Computed values

At the GGA-PBEsol level, Ag3CaGa2 [No. 65] shows a calculated E_gap of 0.0 eV. At the r2SCAN+SOC level, chromium(IV) oxide [No. 225] (cell parameters taken from WO2) shows a max. atomic spin moment m_s of 2.567 μB and a maximum on-site orbital magnetic moment (absolute value) of 0.026 μB. At the GGA-PBEsol level, Cu2CdSiS4 [Pmn21] (-0.75% uniaxial strain along [010]) (remark: doubtful) shows a static dielectric constant of 10. At the GGA-PBEsol level, Ga4Hf3Mo2Ti3 [No. 12] shows a bulk modulus of 146 GPa. According to r²SCAN, Ga5P2Sb3 [I-4m2] has an average electron effective mass of 0.06 m0. According to LDA, beryllium dicarbide [No. 136] has an atomic volume of 9 A^3/atom. According to HSE06, ZnAl2O4 spinel [Fd-3m] has a calculated E_gap of 6.0 eV. According to r²SCAN, InLiSe4Zn2 [No. 121] (remark: without LO-TO splitting) has a highest phonon wavenumber at q = 0 (without LO–TO splitting) of 378 cm⁻¹.